First-principles data

compound, symmetry, case, method, remark, surface formation energy [J/m2]
SrZrO3, C2/c, "(010) surface, 10.0 Å film", r2SCAN+D3(BJ), -, 1.41
WTa2C3, No. 139, "(001) surface plane, 6.6 Å thick film", r2SCAN, -, 1.50
InI2, No. 52, "(001) surface plane, 5.5 Å thick film", PBEsol, -, 0.04
Ru4Rh, P-3m1, "(0001) surface, 21.3 Å film", WC, doubtful: it includes the strain energy of another functional's geometry, 2.28
Ge3C, No. 166, "(11-20) surface plane, 7.3 Å thick film", HSE06, doubtful: it includes the strain energy of another functional's geometry, 0.82
Ag4Cu, I4/m, "(101) surface, 10.0 Å film", PBEsol, -, 1.32
AlV3Nb2, No. 194, "(10-10) surface plane, 4.2 Å thick film", r2SCAN, -, 2.69
PdCs2Te2, No. 71, "(010) surface plane, 12.3 Å thick film", HSE06, -, 0.33